DFT results

PBEsol on HSE06 geometries gives a Ga dangling bond (backed by three N) with added OH (charge 0; 0.3 Å into the amorphous Al2O3 from the interface at the Ga face (0001) of Al0.25Ga0.75N; nearest its centre are O at 0.6 Å, H at 1.1 Å and Ga at 1.4 Å) in a stack of Al2O3/Al0.25Ga0.75N(0001) stack (remark: atoms' shifts narrowly missed their lab check; one small model of the interface; the glass has partly ordered) an initial-state Al 2p BE with the defect minus that without it, for one atom 3.6 Å from the defect center of -0.19 eV, an initial-state Al 2p BE with the defect minus that without it, for one atom 3.7 Å from the defect center of -0.14 eV, an initial-state O 1s BE with the defect minus that without it, for one atom 3.8 Å from the defect center of 0.12 eV, an initial-state Ga 2p BE with the defect minus that without it, for one atom 4.1 Å from the defect center of 0.11 eV, an initial-state Al 2p BE with the defect minus that without it, for one atom 4.2 Å from the defect center of 0.03 eV and an initial-state Ga 2p BE with the defect minus that without it, for one atom 4.2 Å from the defect center of 0.10 eV.